DFT results

boron nitride (BN) (space group No. 216), boron–nitrogen divacancy (V_B–V_N), charge +1, spin 1/2, about Cs symmetry, nucleus: B with 4 N at 1.50 to 1.60 Å, 3.04 Å from the atom with the most spin, mean of 2 alike
functional: r2SCAN on HSE06 geometries
CQ(¹¹B): -1.00 MHz
net spin within the atom's Voronoi cell: -0.002 electrons